{"compound": "hafnium zirconium tungsten nitride (Hf3Zr2WN6)", "space_group": "P3m1", "method": "WC", "average DOS within approximately ±0.4 eV of the Fermi level [states/eV per atom]": 0.372}